DFT results

Crystal  Symmetry  Case  Method  Remark  Result
Ru2TiSi  Fm-3m  electrons  HSE06+SOC  -  Seebeck coefficient at 300 K (doping 1e+18 per cm³) -480 μV/K; Seebeck coefficient at 300 K (doping 1e+19 per cm³) -285 μV/K; Seebeck coefficient at 300 K (doping 1e+20 per cm³) -113 μV/K; Seebeck coefficient at 300 K (doping 1e+21 per cm³) -28 μV/K
TlScMo<sub>2</sub>O<sub>8</sub>  P-3m1  electron transport  r2SCAN+SOC  -  Seebeck coefficient at 300 K (doping 1e+18 per cm³) -644 μV/K; Seebeck coefficient at 300 K (doping 1e+19 per cm³) -446 μV/K; Seebeck coefficient at 300 K (doping 1e+20 per cm³) -253 μV/K; Seebeck coefficient at 300 K (doping 1e+21 per cm³) -77 μV/K
Ga<sub>4</sub>SnS<sub>7</sub>  Pc  electron transport  r2SCAN+SOC  -  Seebeck coefficient at 300 K (doping 1e+18 per cm³) -424 μV/K; Seebeck coefficient at 300 K (doping 1e+19 per cm³) -232 μV/K; Seebeck coefficient at 300 K (doping 1e+20 per cm³) -86 μV/K; Seebeck coefficient at 300 K (doping 1e+21 per cm³) -38 μV/K
Mg<sub>2</sub>TiTa<sub>2</sub>N<sub>6</sub>  C2/m  hole carriers  r2SCAN+SOC  The undoped crystal's own electrons and holes change the coefficient by 10 μV/K or more up to 10¹⁸ per cm³ at 900 K, and the second set's often at heavier doping and lower temperature too. Those values hang on the gap, and on giving electrons and holes the same relaxation time. r2SCAN usually makes a gap too narrow. HSE06 gives these bands a gap of 1.65 eV  Seebeck coefficient at 300 K (doping 1e+18 per cm³) 485 μV/K; Seebeck coefficient at 300 K (doping 1e+19 per cm³) 294 μV/K; Seebeck coefficient at 300 K (doping 1e+20 per cm³) 148 μV/K; Seebeck coefficient at 300 K (doping 1e+21 per cm³) 75 μV/K
La<sub>2</sub>Cu<sub>2</sub>O<sub>2</sub>SeS  P4mm  electron transport  r2SCAN+SOC  -  Seebeck coefficient at 300 K (doping 1e+18 per cm³) -476 μV/K; Seebeck coefficient at 300 K (doping 1e+19 per cm³) -281 μV/K; Seebeck coefficient at 300 K (doping 1e+20 per cm³) -110 μV/K; Seebeck coefficient at 300 K (doping 1e+21 per cm³) -29 μV/K
alpha-cristobalite GeO<sub>2</sub>  P4<sub>1</sub>2<sub>1</sub>2  electron transport  HSE06+SOC  -  Seebeck coefficient at 300 K (doping 1e+18 per cm³) -390 μV/K; Seebeck coefficient at 300 K (doping 1e+19 per cm³) -200 μV/K; Seebeck coefficient at 300 K (doping 1e+20 per cm³) -62 μV/K
ZrTi<sub>2</sub>O<sub>6</sub>  Cm  electron transport  r2SCAN+SOC  -  Seebeck coefficient at 300 K (doping 1e+18 per cm³) -648 μV/K; Seebeck coefficient at 300 K (doping 1e+19 per cm³) -450 μV/K; Seebeck coefficient at 300 K (doping 1e+20 per cm³) -256 μV/K; Seebeck coefficient at 300 K (doping 1e+21 per cm³) -92 μV/K
Y<sub>2</sub>GeNbN<sub>5</sub>  Cmc2<sub>1</sub>  hole carriers  HSE06+SOC  -  Seebeck coefficient at 300 K (doping 1e+18 per cm³) 474 μV/K; Seebeck coefficient at 300 K (doping 1e+19 per cm³) 280 μV/K; Seebeck coefficient at 300 K (doping 1e+20 per cm³) 115 μV/K; Seebeck coefficient at 300 K (doping 1e+21 per cm³) 48 μV/K
CsCl-type CaO  -  hole carriers  r2SCAN+SOC  -  Seebeck coefficient at 300 K (doping 1e+18 per cm³) 602 μV/K; Seebeck coefficient at 300 K (doping 1e+19 per cm³) 404 μV/K; Seebeck coefficient at 300 K (doping 1e+20 per cm³) 214 μV/K; Seebeck coefficient at 300 K (doping 1e+21 per cm³) 73 μV/K
BaSiTe3  P-1  holes  HSE06+SOC  -  Seebeck coefficient at 300 K (doping 1e+18 per cm³) 474 μV/K; Seebeck coefficient at 300 K (doping 1e+19 per cm³) 282 μV/K; Seebeck coefficient at 300 K (doping 1e+20 per cm³) 132 μV/K; Seebeck coefficient at 300 K (doping 1e+21 per cm³) 43 μV/K
Wadsley–Roth Nb<sub>9</sub>VO<sub>25</sub>  -  electron transport  HSE06+SOC  -  Seebeck coefficient at 300 K (doping 1e+18 per cm³) -583 μV/K; Seebeck coefficient at 300 K (doping 1e+19 per cm³) -385 μV/K; Seebeck coefficient at 300 K (doping 1e+20 per cm³) -183 μV/K; Seebeck coefficient at 300 K (doping 1e+21 per cm³) -26 μV/K
Hg<sub>2</sub>CdS<sub>3</sub>  Cmc2<sub>1</sub>  hole carriers  r2SCAN+SOC  The undoped crystal's own electrons and holes change the coefficient by 10 μV/K or more up to 10¹⁸ per cm³ at 600 K and up to 10¹⁹ at 900 K, and the second set's often at heavier doping and lower temperature too. Those values, of which some even have their sign reversed, hang on the gap, and on giving electrons and holes the same relaxation time. r2SCAN usually makes a gap too narrow. HSE06 gives these bands a gap of 1.02 eV  Seebeck coefficient at 300 K (doping 1e+18 per cm³) 534 μV/K; Seebeck coefficient at 300 K (doping 1e+19 per cm³) 341 μV/K; Seebeck coefficient at 300 K (doping 1e+20 per cm³) 171 μV/K; Seebeck coefficient at 300 K (doping 1e+21 per cm³) 58 μV/K
CdSe  P6<sub>3</sub>mc  hole carriers  r2SCAN+SOC  The undoped crystal's own electrons and holes change the coefficient by 10 μV/K or more up to 10¹⁸ per cm³ at 900 K, and the second set's often at heavier doping and lower temperature too. Those values hang on the gap, and on giving electrons and holes the same relaxation time. r2SCAN usually makes a gap too narrow. HSE06 gives these bands a gap of 1.43 eV  Seebeck coefficient at 300 K (doping 1e+18 per cm³) 515 μV/K; Seebeck coefficient at 300 K (doping 1e+19 per cm³) 319 μV/K; Seebeck coefficient at 300 K (doping 1e+20 per cm³) 139 μV/K; Seebeck coefficient at 300 K (doping 1e+21 per cm³) 37 μV/K
CuBe2GaTe4  I-42m  electrons  r2SCAN+SOC  The undoped crystal's own electrons and holes change the coefficient by 10 μV/K or more up to 10¹⁸ per cm³ at 900 K, and the second set's often at heavier doping and lower temperature too. Those values hang on the gap, and on giving electrons and holes the same relaxation time. r2SCAN usually makes a gap too narrow. HSE06 gives these bands a gap of 1.37 eV  Seebeck coefficient at 300 K (doping 1e+18 per cm³) -362 μV/K; Seebeck coefficient at 300 K (doping 1e+19 per cm³) -176 μV/K; Seebeck coefficient at 300 K (doping 1e+20 per cm³) -53 μV/K
MgBe<sub>2</sub>As<sub>2</sub>  P-3m1  hole carriers  HSE06+SOC  -  Seebeck coefficient at 300 K (doping 1e+18 per cm³) 378 μV/K; Seebeck coefficient at 300 K (doping 1e+19 per cm³) 195 μV/K; Seebeck coefficient at 300 K (doping 1e+20 per cm³) 83 μV/K; Seebeck coefficient at 300 K (doping 1e+21 per cm³) 31 μV/K
CaMg<sub>2</sub>Ga<sub>2</sub>N<sub>4</sub>  Cm  hole carriers  r2SCAN+SOC  -  Seebeck coefficient at 300 K (doping 1e+18 per cm³) 739 μV/K; Seebeck coefficient at 300 K (doping 1e+19 per cm³) 540 μV/K; Seebeck coefficient at 300 K (doping 1e+20 per cm³) 344 μV/K; Seebeck coefficient at 300 K (doping 1e+21 per cm³) 155 μV/K